Formula & System & Functional & Remark & (+3/+2) charge transition level above the a-Al$_2$O$_3$ VBM [eV] \\
\hline
an O vacancy with added 2 H near the interface of amorphous Al2O3 on amorphous SiO2 & 5.2 Å into the amorphous Al2O3 from interface 1 & HISS & one site in one model; a metastable level in HSE06; the glass itself may hold the carrier; the passivant doesn't stay bonded at the defect; includes a wider rearrangement of the stack; an unsure charge correction; the same calculation in HSE06 missed its lab check & 0.93 \\